| Formula | Symmetry | System | Theory | Remark | Result |
|---|---|---|---|---|---|
| L12 PdCu3 | Pm-3m | iridium at the copper position, 1 in 24 | r2SCAN+D3(BJ)-ATM | - | D(E) averaged from about 0.4 eV below to about 0.4 eV above E_F 0.403 states/eV per atom |
| La3RhAl3Ge2 | P-62m | - | mBEEF | - | D(E) averaged from about 0.2 eV below to about 0.2 eV above E_F 0.336 states/eV per atom |
| (010)-oriented VIr5 surface | Cmmm | 11.4 Å film | vdW-DF2 | - | D(E) averaged from about 0.2 eV below to about 0.2 eV above E_F 0.925 states/eV per atom |
| (311)-oriented Mn3Pt surface | Pm-3m | 6.5 Å film | MACE-MPA-0 (machine-learned potential) | - | surface energy γ 2.0 J m⁻² |
| Zr8C2SO | C2/m | - | rev-vdW-DF2 | doubtful: it includes the strain energy of another functional's geometry | energy of mixing ΔE_mix (reference states: Zr4CO and Zr4CS, both in space group P2/m) 31.44 meV atom⁻¹ |
| (001)-oriented tellurium surface | Pm-3m | 9.5 Å film | r²SCAN | doubtful: the cells may differ in a second way, such as a distortion that only some of them made, so their differences needn't come from the stated change | surface energy γ 0.2 J m⁻² |
| (100)-oriented Ba3Pd4Zn4 surface | I-43m | 7.9 Å film | MACE-MPA-0 (machine-learned potential) | - | surface energy γ 0.7 J m⁻² |
| ScTiCo2 | - | (110) film, about 8 Å thick, with Y for the outermost Sc | GGA-PBEsol | - | net magnetization 0.0 Bohr magnetons per atom |
| (110)-oriented Sc6N5 surface | C2/m | 13.6 Å film | r²SCAN | - | surface energy γ 2.2 J m⁻² |
| BaTiN2 | P4/nmm | - | MACE-MPA-0 (machine-learned potential) | - | V/N 16 Å³/atom |
| InAl5N6 | P3m1 | neutral In vacancy, 48-atom cell | HSE | - | theoretical E_LUMO − E_HOMO 0.000 eV |
| Cd5S3Se2 | Immm | - | MS-B86bl | - | theoretical band gap E_g 0.0 eV |
| ScIrAl2 | Cmcm | - | SevenNet-0 (machine-learned potential) | - | B_0 108 GPa |
| W6Mo | C2/m | - | PET-OMAD-S (machine-learned potential) | without LO-TO splitting | highest optical phonon frequency at Γ 228 1/cm |
| Zn5S2SeTe2 | Cm | - | r2SCAN+rVV10 | - | V/N 23 Å³/atom |
| NbCoAl | Amm2 | neutral cobalt on the aluminum site (next to 4 Al, 2 Co and 6 Nb), 36-atom cell | GGA-PBEsol | - | D(E) averaged from about 0.4 eV below to about 0.4 eV above E_F 1.076 states/eV per atom |